Compound  Symmetry  System  Method  Remark  Result
Co4 Cu1 Sc5  P4/mmm  -  optB88-vdW  -  calculated Eg 0.00 eV
Cu3AgCd2Si2S4Te4  C2  -  HSE06  -  mean atomic volume 24.4 Å³ per atom
Ag1 Pd9 Pt2  P4/mmm  neutral silver on the palladium site (site 4 of 4), 24-atom cell, from the pure elements  r2SCAN-L  doubtful: it includes the strain energy of another functional's geometry  E_f -0.02 eV
rock-salt InAs  Fm-3m  S substituting for As, 1 in 16  PBEsol  doubtful  electronic DOS in a window of about ±0.4 eV centered on the Fermi energy 0.508 states/eV per atom
Zr5TiTa2N2  I4/mmm  -  HSE06  -  mean atomic volume 17.4 Å³ per atom
As1 Ru6 Ti5  Immm  (001) surface, 19.3 Å film  HSE06  -  E_vac − EF 4.68 eV
Al2 Cu2 Ni1  -  (010) slab, about 7 Å thick ({001} on the underlying tetragonal axes), with In for the outermost Al  SG4  doubtful  electronic DOS in a window of about ±0.2 eV centered on the Fermi energy 0.429 states/eV per atom
Au6 Ge1 Sr1  R3̄m  -  PET-OMat-S (machine-learned potential)  -  G_VRH 15.44 GPa; Young's modulus E in the Hill approximation 43.58 GPa; C11 126.9 GPa; C12 73.07 GPa; C13 60.74 GPa; C33 100.1 GPa